Computed values

With DFT (PBE), we obtain for CaKSb (space group No. 129) a net spin moment of 0.00 Bohr magnetons per atom. Calculations on CrB-type GaNd with DFT (PBE) (remark: 4f moments left out) yield a net spin moment of 0.00 Bohr magnetons per atom.